Within rev-vdW-DF2, Sr2Zn2In2GaPb3 (C2) is found to have a N(E) within ~0.2 eV of EF of 0.356 states/eV per atom. Within DFT (LDA), Zr4Si2CN (#164) (-2.25% (0001) biaxial strain, out-of-plane dimension fixed) is found to have a N(E) within ~0.2 eV of EF of 0.325 states/eV per atom, a strain energy per atom of 19.59 meV atom⁻¹ and a half-trace of the in-plane stress tensor (compression negative) of -9.715 GPa. L12 YPd3 (#221) was studied in DFT-PBEsol, where its N(E) within ~0.2 eV of EF equals 0.580 states/eV per atom, its average vF equals 4.077 10⁵ m/s, its isotropically averaged Drude plasma energy equals 4.678 eV and its orientation-averaged ρλ product equals 13.51 10⁻¹⁶ Ω m². Within DFT-PBEsol, Y4FeRuNi2 (#139) ((110) biaxial strain, ε = -0.75%) is found to have a N(E) within ~0.2 eV of EF of 0.469 states/eV per atom, a strain energy per atom of 1.316 meV atom⁻¹ and a half-trace of the in-plane stress tensor (compression negative) of -1.568 GPa. Within AM05, SnSi2Ge3 (#156) ((0001) biaxial strain, ε = -1%) is found to have a N(E) within ~0.2 eV of EF of 0.100 states/eV per atom, a strain energy per atom of 2.297 meV atom⁻¹ and a half-trace of the in-plane stress tensor (compression negative) of -1.517 GPa. Nb3CrC4 (#221) ((001) biaxial strain, ε = -1%) was studied in DFT-HSE06, where its N(E) within ~0.2 eV of EF equals 0.248 states/eV per atom, its spin polarization near EF equals -18.78 %, its largest local magnetic moment (spin contribution) equals 2.477 Bohr magnetons, its strain energy per atom equals 4.876 meV atom⁻¹ and its half-trace of the in-plane stress tensor (compression negative) equals -7.566 GPa. Within MS-B86bl, B1 indium(III) nitride (+3% strain applied along the [110] axis) is found to have a N(E) within ~0.2 eV of EF of 0.060 states/eV per atom, a strain energy per atom of 8.136 meV atom⁻¹ and a uniaxial tensile stress (negative in compression) of 7.172 GPa. Within vdW-DF3-opt1, Pt2CuSi (#123) (in the Rh2CuSi lattice) is found to have a N(E) within ~0.2 eV of EF of 0.421 states/eV per atom and an average vF of 6.039 10⁵ m/s. Within DFT-PBEsol, Au2CuSn (P4/mmm) is found to have a N(E) within ~0.2 eV of EF of 0.314 states/eV per atom, an average vF of 10.12 10⁵ m/s, a Hill shear modulus of 18.34 GPa, a Young's modulus E in the Hill approximation of 52.55 GPa, a c11 of 160.0 GPa and a c12 of 110.5 GPa. Within DFT-r2SCAN, BaPtSi3 (I4mm) is found to have a N(E) within ~0.2 eV of EF of 0.328 states/eV per atom, an isotropically averaged Drude plasma energy of 4.663 eV, a Drude ħω_p (ab-plane component) of 5.045 eV, a ħω_p,c of 3.787 eV, an orientation-averaged ρλ product of 16.71 10⁻¹⁶ Ω m² and a basal-plane ρλ of 14.73 10⁻¹⁶ Ω m². Ag3In (#25) was studied in DFT-PBEsol (remark: doubtful: the k-mesh, or the interpolation on it, may be too coarse), where its N(E) within ~0.2 eV of EF equals 0.281 states/eV per atom. Within TM, La2YO3 (P-3m1) is found to have a N(E) within ~0.2 eV of EF of 0.458 states/eV per atom. Y2Pt3RhAl2 (P3m1) was studied in DFT (LDA), where its N(E) within ~0.2 eV of EF equals 0.474 states/eV per atom. Within r2SCAN+SOC, Pt3Zn (#65) is found to have a N(E) within ~0.2 eV of EF of 0.648 states/eV per atom and an average vF of 4.975 10⁵ m/s. Within DFT-PBEsol, Co2Sn3Pb (#42) (pressurized to 6 GPa) is found to have a N(E) within ~0.2 eV of EF of 0.495 states/eV per atom. SrHgSn (P63mc) (-2% uniaxial strain along [0001]) was studied in rev-vdW-DF2, where its N(E) within ~0.2 eV of EF equals 0.162 states/eV per atom. Within DFT-PBEsol, CoAu2CuSn2 (Immm) (+1.5% uniaxial strain along [100]) (remark: not the ground state) is found to have a N(E) within ~0.2 eV of EF of 0.656 states/eV per atom, a spin polarization near EF of -35.43 %, a largest local magnetic moment (spin contribution) of 0.938 Bohr magnetons, a strain energy per atom of 1.093 meV atom⁻¹ and a uniaxial tensile stress (negative in compression) of 1.254 GPa. Within HSEsol, SrCaAg2 (#123) is found to have a N(E) within ~0.2 eV of EF of 0.683 states/eV per atom. Within HISS, Mo2In3Sb (#42) is found to have a N(E) within ~0.2 eV of EF of 0.195 states/eV per atom. Within DFT-PBEsol, Au3P2 (P-4m2) is found to have a N(E) within ~0.2 eV of EF of 0.418 states/eV per atom, an isotropically averaged Drude plasma energy of 6.872 eV, a Drude ħω_p (ab-plane component) of 7.579 eV, a ħω_p,c of 5.176 eV, an orientation-averaged ρλ product of 9.473 10⁻¹⁶ Ω m² and a basal-plane ρλ of 7.887 10⁻¹⁶ Ω m². Within DFT (LDA), YTaAs (#139) ((001) biaxial strain, ε = +2.25%) is found to have a N(E) within ~0.2 eV of EF of 0.659 states/eV per atom. Within DFT-HSE06, WMoRhCu (#47) is found to have a N(E) within ~0.2 eV of EF of 0.725 states/eV per atom, an average vF of 4.626 10⁵ m/s, a Hill shear modulus of 92.20 GPa, a Young's modulus E in the Hill approximation of 248.2 GPa, a Poisson's ratio from the Hill-averaged bulk and shear moduli of 0.346 and a longitudinal wave velocity of the polycrystalline aggregate of 5.444 km s⁻¹. BaZn2Al3 (#191) was studied in DFT-PBEsol, where its N(E) within ~0.2 eV of EF equals 0.422 states/eV per atom, its Hill shear modulus equals 38.79 GPa, its Young's modulus E in the Hill approximation equals 95.84 GPa, its c11 equals 101.3 GPa, its c12 equals 28.38 GPa and its c13 equals 43.07 GPa. Within AM05, BaMgGa3 (#119) is found to have a N(E) within ~0.2 eV of EF of 0.354 states/eV per atom. TiNbMoGe (#99) was studied in rev-vdW-DF2, where its N(E) within ~0.2 eV of EF equals 0.743 states/eV per atom and its average vF equals 3.453 10⁵ m/s. Hf2PdCu (#123) was studied in DFT-HSE06, where its N(E) within ~0.2 eV of EF equals 0.644 states/eV per atom and its average vF equals 3.842 10⁵ m/s. Within rVV10, Ta2Se (#129) ((001) biaxial strain, ε = +3%) is found to have a N(E) within ~0.2 eV of EF of 0.589 states/eV per atom, a strain energy per atom of 31.00 meV atom⁻¹ and a half-trace of the in-plane stress tensor (compression negative) of 8.399 GPa. Cd2Au3Si (#166) was studied in rSCAN, where its N(E) within ~0.2 eV of EF equals 0.348 states/eV per atom. ZrNi2Si2 (#139) was studied in DFT-r2SCAN, where its N(E) within ~0.2 eV of EF equals 0.548 states/eV per atom. Within SCAN, AgZnGaAl2 (#107) is found to have a N(E) within ~0.2 eV of EF of 0.247 states/eV per atom. Within LAK, TaMo8 (#139) (pressurized to 3 GPa) is found to have a N(E) within ~0.2 eV of EF of 0.460 states/eV per atom. Within DFT-PBEsol, TaGeAs (#107) is found to have a N(E) within ~0.2 eV of EF of 0.412 states/eV per atom, an average vF of 7.157 10⁵ m/s, a Hill shear modulus of 110.5 GPa, a Young's modulus E in the Hill approximation of 268.6 GPa, a c11 of 270.7 GPa and a c12 of 124.9 GPa.